Simulation summary

Within r²SCAN+SOC, a neutral Ga vacancy (site 2 of 3) in Ba2Zn3Ga4Sn [P-4m2] (30-atom cell) is found to have a density of states within about 0.4 eV of the Fermi level of 0.335 states/eV per atom.

Ba2CoMn2NiP4 [#21] was studied in r2SCAN meta-GGA, where its density of states within about 0.4 eV of the Fermi level equals 0.480 states/eV per atom, its shear modulus (Hill average) equals 61.05 GPa, its Young's modulus (Hill average) equals 150.9 GPa, its energy of mixing from BaMnCoP2 and BaMnNiP2 in the I-4m2 structure equals -8.175 meV/atom, its Poisson's ratio (Hill average) equals 0.236 and its longitudinal speed of sound in a polycrystal equals 5.532 km/s.

Cu3NiPdSc [#160] was studied in DFT-LDA, where its density of states within about 0.4 eV of the Fermi level equals 0.470 states/eV per atom.

Within AM05, niobium-site iron (Fe_Nb) (4-fold site) in Nb3Si2 [#127] (doped with 16.7% iron) is found to have a density of states within about 0.4 eV of the Fermi level of 0.643 states/eV per atom, a spin polarisation near the Fermi level of -13.46 %, a net spin moment of the cell of 1.925 μB and a largest spin moment on one atom of 1.981 μB.

Within DFT-LDA, neutral antisite scandium on the zinc sublattice (Sc_Zn) (next to 8 Sc, 3 Si and 3 Zn) in Sc4SiZn3 [#166] (supercell size: 32 atoms) is found to have a density of states within about 0.4 eV of the Fermi level of 0.858 states/eV per atom.

CrP4Si4 [#1] was studied in HISS, where its density of states within about 0.4 eV of the Fermi level equals 0.136 states/eV per atom, its spin polarisation near the Fermi level equals -84.15 % and its largest spin moment on one atom equals 2.526 μB.

Within optPBE-vdW, carbon-site boron (B_C) (site 2 of 2) in beta-niobium hemicarbide [#162] (1 of 9 replaced) is found to have a density of states within about 0.4 eV of the Fermi level of 0.558 states/eV per atom.

Within HSE06 hybrid DFT, Au2Cu3Zn3 [Pmmm] is found to have a density of states within about 0.4 eV of the Fermi level of 0.218 states/eV per atom.